Formula & Case & Theory & Remark & Mean length of the stretching bonds [Å] \\
\hline
α-cristobalite SiO2(101) with 4.9 single silanols per nm² & band of the C-C stretch of CH bonded to two C and Ir (mixed with the scissor of CH2 bonded to two C; bend of CH bonded to two C and Ir; one mode per cell) at the reacting site after the step O-H* + Ir(MeCp)(chd) → O-Ir(chd)* + MeCpH (chd = 1,3-cyclohexadiene), 1.6 nm² cell & DFT (PBEsol) & the product may have lower forms & 1.427 \\